Formula, Theory, Remark, ΔrE for separately adsorbed species [eV]
H2O* → OH* + H* on Al/Ni-terminated NiAl(110), optB88-vdW//rev-vdW-DF2, not checked against measurements, -0.51